With GLLB-SC, we obtain for SnGeSi14 (#111) an orientationally averaged effective hole mass (harmonic average) of 0.240 m_0.